Task: estimate the r²SCAN+rVV10 result for (001)-oriented polar orthorhombic Hf0.5Zr0.5O2 (space group Pca2_1) between short-circuited tantalum-terminated TaN(111) electrodes (6 cation planes thick, ordered alloy, rock-salt TaN strained to fit the film, abrupt single-domain model, polarization counted from cubic fluorite, at the interface that the polarization points toward) (remark: not checked against measurements; an electrode reconstructed).
Answer: number of contacts from film O to electrode Ta, normalized by interface area 10.1 per nm², shortest O(film)–Ta(electrode) distance 2.01 Å, mean separation of film O and electrode Ta atoms in contact across the interface 2.14 Å, number of contacts from film Zr to electrode Ta, normalized by interface area 15.1 per nm², shortest Zr(film)–Ta(electrode) distance 2.89 Å and mean separation of film Zr and electrode Ta atoms in contact across the interface 3.31 Å

Task: estimate the B3LYP-D4/C-PCM result for the first transition state in the aqueous cleavage of the Si-C bond of Si(OH)3-CH3 (a cluster model of a low-k organosilicate) by water (helped by NH3) (3 further explicit waters, etchant at 1 mol/L, associative path; at this point: Si-O forms and H transfer).
Answer: d(Si–C) for the bond to the leaving group 1.880 Å, absolute value of the imaginary frequency 835 cm⁻¹, forming Si–O bond distance 1.894 Å and angle between the incoming and leaving groups at the reaction center 92 deg

Q: What does r²SCAN+rVV10//rev-vdW-DF2 give for the reaction Al(N(CH3)2)(Me-amd)* → Al(Me-amd)* + N(CH3)2* on Al/Ni-terminated NiAl(110) (Me-amd: N,N'-dimethylacetamidinate) (remark: this method puts whole depositions too far uphill)?
A: The ΔE_rxn (species adsorbed separately) is 0.91 eV.

Task: estimate the binary-encounter-Bethe (BEB) theory on Hartree-Fock orbitals with an ωB97M-V threshold result for gaseous TaHF3 (name: trifluorohydridotantalum) (remark: not checked against measurements; Hartree-Fock's electronic state may differ from DFT's).
Answer: total ionization cross section at an incident electron energy of 70 eV 6.61 Å², total ionization cross section at an incident electron energy of 100 eV 6.97 Å², total ionization cross section at an incident electron energy of 200 eV 6.27 Å², total ionization cross section at an incident electron energy of 500 eV 4.10 Å² and total ionization cross section at an incident electron energy of 1000 eV 2.60 Å²